Calculated properties

[HSE06] Pca2₁ HfO2 with Ce on 12.5% of cation sites, the dopants filling neighbouring cation planes one after another along a, Hf28Ce4O64 supercell, cell shape and volume relaxed to zero stress: mean static dielectric constant at fixed strain = 23.3, clamped static relative permittivity along a (long axis) = 20.1, clamped static relative permittivity along b = 24.8, clamped static relative permittivity along the polar axis c = 25.0
[PBEsol] tetragonal (P42/nmc) Hf0.5Zr0.5O2 with Bi on 18.8% of the cation sites and compensating vacancies on 4.69% of the O sites, stress-free, one quasi-random Hf13Zr13Bi6O61 cell (remark: the same calculation in r2SCAN+rVV10 missed its lab check; the tetragonal cell is distorted, and is tetragonal only on average): mean static dielectric constant at fixed strain = 38.3, smallest principal value of εr^S (static) = 34.4, intermediate principal value of the clamped static dielectric tensor = 37.5, largest eigenvalue of the static dielectric tensor at fixed strain = 43.1
[HSE06] tin-doped tetragonal HfO2 (P42/nmc) with 3.12% of cation sites taken by Sn and 3.12% of O sites empty without charge compensation, zero pressure, one Hf31SnO62 SQS (remark: the same calculation in r2SCAN+rVV10 missed its lab check; the tetragonal cell is distorted, and is tetragonal only on average; the cell is held, and may deform if free; linear only in small fields; functionals disagree widely): mean static dielectric constant at fixed strain = 27.7, smallest principal value of εr^S (static) = 18.7, intermediate principal value of the clamped static dielectric tensor = 30.9, largest eigenvalue of the static dielectric tensor at fixed strain = 33.4
[LDA] perovskite superlattice with SrTiO3 and SrSnO3 layered parallel to the (111) plane, repeat unit of 3 + 1 cation layers, cell fully relaxed in C2/m, pseudocubic a, b, c from shortest to longest, fixed-cell monodomain response at 0 K (remark: the same calculation in r2SCAN+rVV10 missed its lab check; its symmetry isn't settled; omits the quantum motion that keeps real SrTiO3 non-polar): average static dielectric constant = 85.2, static permittivity ε⊥ perpendicular to the layers = 49.6, a-axis static dielectric constant = 75.2, static dielectric constant along b = 90.3, static εr along c = 90.3
[r2SCAN] Si-substituted ZrO2 with the tetragonal P42/nmc structure and an Si cation fraction of 6.25%, zero pressure, one Zr30Si2O64 SQS (remark: the same calculation in r2SCAN+rVV10 missed its lab check; the tetragonal cell is distorted, and is tetragonal only on average): mean static dielectric constant at fixed strain = 48.2, smallest principal value of εr^S (static) = 20.0, intermediate principal value of the clamped static dielectric tensor = 49.6, largest eigenvalue of the static dielectric tensor at fixed strain = 75.1
[r2SCAN+rVV10] tetragonal (P42/nmc) phase of Hf0.5Zr0.5O2 with cation-site Ga on 6.25% of cation sites and anion-site F on 3.12% of anion sites, zero pressure, one Hf15Zr15Ga2O62F2 SQS (remark: this method missed its lab check; the tetragonal cell is distorted, and is tetragonal only on average; the cell is held, and may deform if free): mean static dielectric constant at fixed strain = 53.9, smallest principal value of εr^S (static) = 18.5, intermediate principal value of the clamped static dielectric tensor = 53.5, largest eigenvalue of the static dielectric tensor at fixed strain = 89.7
[r2SCAN+rVV10] Pca2₁ Hf0.5Zr0.5O2 with 12.5% Ga on cation sites, compensated by vacancies on 3.12% of O sites, zero pressure, one Hf14Zr14Ga4O62 SQS: mean static dielectric constant at fixed strain = 24.0, clamped static relative permittivity along a (long axis) = 19.8, clamped static relative permittivity along b = 24.4, clamped static relative permittivity along the polar axis c = 27.9
[HSE06] polar Pca2₁ ZrO2 with cation-site fractions of 12.5% Y and 6.25% W, zero pressure, one Zr26Y4W2O64 SQS: mean static dielectric constant at fixed strain = 26.4, clamped static relative permittivity along a (long axis) = 21.1, clamped static relative permittivity along b = 29.6, clamped static relative permittivity along the polar axis c = 28.5
[LDA] orthorhombic Pca2_1 HfO2 with Y and Sc on 3.12% and 3.12% of the cation sites and compensating V_O on 1.56% of the O sites, zero pressure, one Hf30YScO63 SQS: mean static dielectric constant at fixed strain = 20.9, clamped static relative permittivity along a (long axis) = 18.8, clamped static relative permittivity along b = 22.7, clamped static relative permittivity along the polar axis c = 21.3
[r2SCAN] 3.12 cat.% Al + 3.12 cat.% Y co-doped tetragonal ZrO2 (P42/nmc) with compensating O vacancies on 1.56% of O sites, zero pressure, one Zr30AlYO63 SQS (remark: the same calculation in r2SCAN+rVV10 missed its lab check): mean static dielectric constant at fixed strain = 47.9, smallest principal value of εr^S (static) = 19.6, intermediate principal value of the clamped static dielectric tensor = 58.5, largest eigenvalue of the static dielectric tensor at fixed strain = 65.6
[r2SCAN] monoclinic (P21/c) Hf0.5Zr0.5O2 with Y on 6.25% of the cation sites, Ge on 3.12% of the cation sites and compensating vacancies on 1.56% of the O sites, stress-free, one quasi-random Zr15Hf14Y2GeO63 cell: mean static dielectric constant at fixed strain = 18.6, smallest principal value of εr^S (static) = 15.8, intermediate principal value of the clamped static dielectric tensor = 19.3, largest eigenvalue of the static dielectric tensor at fixed strain = 20.9
[r2SCAN+rVV10] P42/nmc ZrO2 containing 1.56% uncompensated V_O per O site, Zr32O63 supercell, cell shape and volume relaxed to zero stress (remark: this method missed its lab check): mean static dielectric constant at fixed strain = 48.5, smallest principal value of εr^S (static) = 18.4, intermediate principal value of the clamped static dielectric tensor = 62.3, largest eigenvalue of the static dielectric tensor at fixed strain = 64.8
[PBEsol] vacancy-compensated ZrO2:Al (space group P42/nmc, 12.5 at.% Al on a cation basis, 3.12% of O sites empty, dopants successively filling neighboring cation planes ⊥ b of the polar phase), Zr28Al4O62 supercell, cell shape and volume relaxed to zero stress (remark: the same calculation in r2SCAN+rVV10 missed its lab check): mean static dielectric constant at fixed strain = 38.5, smallest principal value of εr^S (static) = 24.4, intermediate principal value of the clamped static dielectric tensor = 41.3, largest eigenvalue of the static dielectric tensor at fixed strain = 49.7
[HSE06] tetragonal (P42/nmc) Hf0.5Zr0.5O2 with Ca on 3.12% of the cation sites and compensating vacancies on 1.56% of the O sites, stress-free, one quasi-random Zr16Hf15CaO63 cell (remark: the same calculation in r2SCAN+rVV10 missed its lab check): mean static dielectric constant at fixed strain = 59.1, smallest principal value of εr^S (static) = 19.9, intermediate principal value of the clamped static dielectric tensor = 71.9, largest eigenvalue of the static dielectric tensor at fixed strain = 85.6
[r2SCAN+rVV10] polar orthorhombic (Pca21) ZrO2 with La on 6.25% of the cation sites and Nb on 6.25% of the cation sites, (001) film at -2% biaxial strain, one quasi-random Zr28La2Nb2O64 cell (remark: not checked against measurements): mean static dielectric constant at fixed strain = 26.3, clamped out-of-plane dielectric constant of the film (static) = 30.0, direction-averaged optical permittivity = 5.14, clamped static relative permittivity along a (long axis) = 21.8, clamped static relative permittivity along b = 27.0, clamped static relative permittivity along the polar axis c = 30.0
[r2SCAN] Sn-substituted Hf0.5Zr0.5O2 with the tetragonal P42/nmc structure and an Sn cation fraction of 6.25%, coherent with the (001) plane of the polar phase at -2% biaxial strain, in its own most stable orientation, one SQS supercell (Hf15Zr15Sn2O64) (remark: the same calculation in r2SCAN+rVV10 missed its lab check; the tetragonal cell is distorted, and is tetragonal only on average): mean static dielectric constant at fixed strain = 37.0, mechanically clamped static dielectric constant in the film's thickness direction, with the fourfold axis in that direction = 17.7, smallest principal value of εr^S (static) = 17.7, intermediate principal value of the clamped static dielectric tensor = 44.9, largest eigenvalue of the static dielectric tensor at fixed strain = 48.5
[LDA] perovskite superlattice with SrTiO3 and SrZrO3 layered parallel to the (111) plane, repeat unit of 1 + 1 cation layers, cell fully relaxed in P21/c, pseudocubic a, b, c from shortest to longest, fixed-cell monodomain response at 0 K (remark: the same calculation in r2SCAN+rVV10 missed its lab check; omits the quantum motion that keeps real SrTiO3 non-polar): average static dielectric constant = 62.2, static permittivity ε⊥ perpendicular to the layers = 57.4, a-axis static dielectric constant = 60.9, static dielectric constant along b = 62.9, static εr along c = 62.9
[PBEsol] perovskite-type SrTiO3 in which barium replaces 3 of the strontium atoms in 4 formula units, lowest arrangement found, (001) film clamped to the lattice of SrMoO3, space group Pm, pseudocubic axes a ≤ b, single domain at 0 K and fixed strain (remark: the same calculation in r2SCAN+rVV10 missed its lab check; functionals disagree over twofold along one direction; for one orientation of the dopants; the cell is polar, so this may be a frozen ferroelectric's response; omits the quantum motion that keeps real SrTiO3 non-polar): average static dielectric constant = 90.0, out-of-plane ε(0) = 54.8, a-axis static dielectric constant = 108, static dielectric constant along b = 108, static εr along c = 54.7
[PBEsol] Al-doped rutile TiO2 with 2 Al replacing Ti and 1 O vacancy per 16 formula units, most stable configuration found, pseudomorphic (110) film on IrO2, Cm symmetry, parent rutile axes a ≤ b, monodomain, 0 K, fixed strain (remark: the same calculation in r2SCAN+rVV10 missed its lab check; the rutile cell can't hold a distortion that may lower it; for one orientation of the dopants; the cell is polar, so this may be a frozen ferroelectric's response; undoped rutile TiO2 comes out much too soft): average static dielectric constant = 63.8, out-of-plane ε(0) = 49.1, a-axis static dielectric constant = 61.7, static dielectric constant along b = 61.7, static εr along c = 67.9
[PBEsol] polar orthorhombic (Pca21) Hf0.5Zr0.5O2 with Ca on 3.12% of the cation sites and compensating vacancies on 1.56% of the O sites, (001) film at -1% biaxial strain, one quasi-random Zr16Hf15CaO63 cell (remark: not checked against measurements): mean static dielectric constant at fixed strain = 23.5, clamped out-of-plane dielectric constant of the film (static) = 25.2, direction-averaged optical permittivity = 5.26, clamped static relative permittivity along a (long axis) = 20.5, clamped static relative permittivity along b = 24.7, clamped static relative permittivity along the polar axis c = 25.2
[r2SCAN+rVV10] monoclinic (P21/c) ZrO2 with Y on 6.25% of the cation sites, compensating vacancies on 1.56% of the O sites and uncompensated vacancies on 1.56% of the O sites, stress-free, one quasi-random Zr30Y2O62 cell (remark: not checked against measurements): mean static dielectric constant at fixed strain = 19.4, direction-averaged optical permittivity = 4.99, smallest principal value of εr^S (static) = 16.4, intermediate principal value of the clamped static dielectric tensor = 20.0, largest eigenvalue of the static dielectric tensor at fixed strain = 21.8
[r2SCAN] HfO2:Al,Ta (6.25 and 6.25 cat%, respectively) in the monoclinic P21/c phase, coherent with the (001) plane of the polar phase at +2% biaxial strain, in its own most stable orientation, one SQS supercell (Hf28Al2Ta2O64) (remark: not checked against measurements): mean static dielectric constant at fixed strain = 18.5, static relative permittivity perpendicular to the film, strain fixed, long and twofold axes in-plane = 20.8, direction-averaged optical permittivity = 4.54, smallest principal value of εr^S (static) = 15.5, intermediate principal value of the clamped static dielectric tensor = 18.9, largest eigenvalue of the static dielectric tensor at fixed strain = 20.9
[r2SCAN+rVV10] HfO2 with the monoclinic P21/c structure, La acceptors on 12.5% of the cation sublattice, O-site vacancies (3.12%) providing charge compensation, coherent with the (001) plane of the polar phase at 0% biaxial strain, in its own most stable orientation, one SQS supercell (Hf28La4O62) (remark: not checked against measurements): mean static dielectric constant at fixed strain = 18.4, clamped static out-of-plane κ for the long axis along the film normal and the 2-fold axis in the film plane = 16.2, direction-averaged optical permittivity = 4.54, smallest principal value of εr^S (static) = 16.0, intermediate principal value of the clamped static dielectric tensor = 19.2, largest eigenvalue of the static dielectric tensor at fixed strain = 20.0
[LDA] perovskite SrTiO3, (001) film clamped to the lattice of SrNbO3, space group Ima2, pseudocubic axes a ≤ b, single domain at 0 K and fixed strain (remark: the same calculation in r2SCAN+rVV10 missed its lab check; the cell is polar, so this may be a frozen ferroelectric's response; omits the quantum motion that keeps real SrTiO3 non-polar): average static dielectric constant = 52.1, out-of-plane ε(0) = 58.3, a-axis static dielectric constant = 49.0, static dielectric constant along b = 49.0, static εr along c = 58.3
[r2SCAN+rVV10] polar Pca2₁ ZrO2 with cation-site fractions of 3.12% Ba and 6.25% Ta, zero pressure, one Zr29Ta2BaO64 SQS: mean static dielectric constant at fixed strain = 26.5, clamped static relative permittivity along a (long axis) = 22.8, clamped static relative permittivity along b = 29.1, clamped static relative permittivity along the polar axis c = 27.6
[r2SCAN] polar Pca2₁ ZrO2 with cation-site fractions of 3.12% In and 3.12% Nb, zero pressure, one Zr30InNbO64 SQS: mean static dielectric constant at fixed strain = 26.3, clamped static relative permittivity along a (long axis) = 22.1, clamped static relative permittivity along b = 28.5, clamped static relative permittivity along the polar axis c = 28.2
[r2SCAN] Hf0.5Zr0.5O2 with the monoclinic P21/c structure, Er acceptors on 6.25% of the cation sublattice, O-site vacancies (1.56%) providing charge compensation, coherent with the (001) plane of the polar phase at -2% biaxial strain, in its own most stable orientation, one SQS supercell (Hf15Zr15Er2O63) (remark: not checked against measurements): mean static dielectric constant at fixed strain = 17.6, clamped static out-of-plane κ for the long axis along the film normal and the 2-fold axis in the film plane = 15.4, direction-averaged optical permittivity = 4.65, smallest principal value of εr^S (static) = 15.1, intermediate principal value of the clamped static dielectric tensor = 18.5, largest eigenvalue of the static dielectric tensor at fixed strain = 19.1
[PBEsol] polar orthorhombic (Pca21) Hf0.5Zr0.5O2, (101) film at +2% biaxial strain, one quasi-random Hf16Zr16O64 cell (remark: not checked against measurements): mean static dielectric constant at fixed strain = 26.9, clamped out-of-plane dielectric constant of the film (static) = 24.0, direction-averaged optical permittivity = 5.33, clamped static relative permittivity along a (long axis) = 22.2, clamped static relative permittivity along b = 30.9, clamped static relative permittivity along the polar axis c = 27.6
[PBEsol] perovskite-type SrTiO3 in which barium replaces 1 of the strontium atoms in 4 formula units, (001) film at +3% biaxial strain, space group Pm, pseudocubic axes a ≤ b, single domain at 0 K and fixed strain (remark: the same calculation in r2SCAN+rVV10 missed its lab check; for one orientation of the dopants; the cell is polar, so this may be a frozen ferroelectric's response; omits the quantum motion that keeps real SrTiO3 non-polar): average static dielectric constant = 51.2, out-of-plane ε(0) = 68.1, a-axis static dielectric constant = 41.4, static dielectric constant along b = 44.3, static εr along c = 68.1
[PBEsol] yttrium-doped tetragonal ZrO2 (space group P42/nmc) with Y on 6.25% of its cation sites and compensating vacancies on 1.56% of its O sites, coherent with the (111) plane of the polar phase at -3% biaxial strain, in its own most stable orientation, one SQS supercell (Zr30Y2O63) (remark: the same calculation in r2SCAN+rVV10 missed its lab check; the tetragonal cell is distorted, and is tetragonal only on average): mean static dielectric constant at fixed strain = 27.8, static ε^S33 in the film frame, fourfold axis at ~55° to the film normal = 29.8, smallest principal value of εr^S (static) = 19.2, intermediate principal value of the clamped static dielectric tensor = 30.1, largest eigenvalue of the static dielectric tensor at fixed strain = 34.3
[r2SCAN] monoclinic (P21/c) Hf0.5Zr0.5O2 with Gd on 12.5% of the cation sites, Ge on 6.25% of the cation sites and compensating vacancies on 3.12% of the O sites, stress-free, one quasi-random Hf13Zr13Gd4Ge2O62 cell (remark: the cell is held, and may deform if free): mean static dielectric constant at fixed strain = 18.7, smallest principal value of εr^S (static) = 16.1, intermediate principal value of the clamped static dielectric tensor = 19.3, largest eigenvalue of the static dielectric tensor at fixed strain = 20.8
[PBEsol] Pca2₁ HfO2 with 12.5% Sc on cation sites, compensated by vacancies on 3.12% of O sites, zero pressure, one Hf28Sc4O62 SQS: mean static dielectric constant at fixed strain = 22.5, clamped static relative permittivity along a (long axis) = 20.3, clamped static relative permittivity along b = 23.0, clamped static relative permittivity along the polar axis c = 24.2